[harmonic transition-state theory on RPBE//rev-vdW-DF2] reaction Ru(PhEt)(chd)* → Ru(PhEt)* + chd* on Ru(0001) precovered with 5.0 H per nm², 1.59 nm² cell, PhEt: ethylbenzene, chd: 1,3-cyclohexadiene (remark: the search may have missed a lower arrangement of the layer; no saddle, and the path may rise further; may be too fast, as any rise to the separated fragments isn't counted): base-10 logarithm of the reaction probability per incident gas molecule at 300 °C, if not blocked by the layer = -40.7